DFT results

According to r2SCAN, the (10-11) face of Nd3Y2Ge3 [P63/mcm] has a work function of 2.96 eV.